First-principles data

Task: estimate the a learned potential, harmonic, on a structure that the potential relaxed and DFT didn't result for BCl3H4Li4 (P-43m).
Answer: MLIP-predicted lowest ω_opt(Γ) (< 0 if imaginary) -237 cm^-1, ML-potential frequency of the top Gamma-point phonon excluding the LO shift 2505 cm^-1, MLIP-predicted frequency of the softest cell-doubling mode (negative for an unstable mode) -235 cm^-1, imaginary soft-mode frequency from an ML potential (most negative value, 0 if none) -237 cm^-1 and maximum phonon frequency (machine-learning potential) 2509 cm^-1

Q: What does a learned potential, harmonic, on a structure that the potential relaxed and DFT didn't give for ClILaLuO6 (P2_1/m) (element: I)?
A: The MLIP-predicted lowest ω_opt(Γ) (< 0 if imaginary) is 10 cm^-1, the ML-potential frequency of the top Gamma-point phonon excluding the LO shift is 803 cm^-1, the MLIP-predicted frequency of the softest cell-doubling mode (negative for an unstable mode) is 8 cm^-1, the imaginary soft-mode frequency from an ML potential (most negative value, 0 if none) is 0 cm^-1, the maximum phonon frequency (machine-learning potential) is 819 cm^-1 and the average vibrational frequency calculated with a machine-learned force field is 350 cm^-1.

Q: What does a learned potential, harmonic, on a structure that the potential relaxed and DFT didn't give for CaCsInSe3 (Cmcm) (element: Cs)?
A: The MLIP-predicted lowest ω_opt(Γ) (< 0 if imaginary) is 26 cm^-1, the ML-potential frequency of the top Gamma-point phonon excluding the LO shift is 257 cm^-1, the MLIP-predicted frequency of the softest cell-doubling mode (negative for an unstable mode) is 1 cm^-1, the imaginary soft-mode frequency from an ML potential (most negative value, 0 if none) is 0 cm^-1, the maximum phonon frequency (machine-learning potential) is 265 cm^-1 and the average vibrational frequency calculated with a machine-learned force field is 125 cm^-1.

Q: What does a learned potential, harmonic, on a structure that the potential relaxed and DFT didn't give for TaWH3 (P4/nmm) (element: H)?
A: The MLIP-predicted lowest ω_opt(Γ) (< 0 if imaginary) is 69 cm^-1, the ML-potential frequency of the top Gamma-point phonon excluding the LO shift is 1402 cm^-1, the MLIP-predicted frequency of the softest cell-doubling mode (negative for an unstable mode) is 38 cm^-1, the imaginary soft-mode frequency from an ML potential (most negative value, 0 if none) is 0 cm^-1, the maximum phonon frequency (machine-learning potential) is 1459 cm^-1 and the average vibrational frequency calculated with a machine-learned force field is 834 cm^-1.

Q: What does PET-MAD, harmonic (on a structure that the potential relaxed and DFT didn't) give for AgSTe (P2_13)?
A: The MLIP-predicted lowest ω_opt(Γ) (< 0 if imaginary) is 47 cm^-1, the ML-potential frequency of the top Gamma-point phonon excluding the LO shift is 351 cm^-1, the MLIP-predicted frequency of the softest cell-doubling mode (negative for an unstable mode) is 34 cm^-1, the imaginary soft-mode frequency from an ML potential (most negative value, 0 if none) is 0 cm^-1, the maximum phonon frequency (machine-learning potential) is 351 cm^-1 and the average vibrational frequency calculated with a machine-learned force field is 131 cm^-1.

Task: estimate the PET-OMAD, harmonic (on a structure that the potential relaxed and DFT didn't) result for AgIn2Te3I (Cm) (element: In).
Answer: MLIP-predicted lowest ω_opt(Γ) (< 0 if imaginary) 37 cm^-1, ML-potential frequency of the top Gamma-point phonon excluding the LO shift 187 cm^-1, MLIP-predicted frequency of the softest cell-doubling mode (negative for an unstable mode) 19 cm^-1, imaginary soft-mode frequency from an ML potential (most negative value, 0 if none) 0 cm^-1, maximum phonon frequency (machine-learning potential) 194 cm^-1 and average vibrational frequency calculated with a machine-learned force field 96 cm^-1

Q: What does a learned potential, harmonic, on a structure that the potential relaxed and DFT didn't give for Li2CoF4 (I4/mmm)?
A: The MLIP-predicted lowest ω_opt(Γ) (< 0 if imaginary) is 49 cm^-1, the ML-potential frequency of the top Gamma-point phonon excluding the LO shift is 491 cm^-1, the MLIP-predicted frequency of the softest cell-doubling mode (negative for an unstable mode) is -86 cm^-1, the imaginary soft-mode frequency from an ML potential (most negative value, 0 if none) is -86 cm^-1 and the maximum phonon frequency (machine-learning potential) is 616 cm^-1.

Q: What does a learned potential, harmonic, on a structure that the potential relaxed and DFT didn't give for PdHg2 (P6222)?
A: The MLIP-predicted lowest ω_opt(Γ) (< 0 if imaginary) is -16 cm^-1, the ML-potential frequency of the top Gamma-point phonon excluding the LO shift is 137 cm^-1, the MLIP-predicted frequency of the softest cell-doubling mode (negative for an unstable mode) is -16 cm^-1, the imaginary soft-mode frequency from an ML potential (most negative value, 0 if none) is -16 cm^-1 and the maximum phonon frequency (machine-learning potential) is 151 cm^-1.